Calculated properties

r²SCAN + spin-orbit coupling run on Li2PbSiSe3S in Cm finished: energy separation of the spin-split valence bands = 11 meV, VB spin-splitting coefficient α = 0.20 eV Å, spin splitting Δ_CB = 750 meV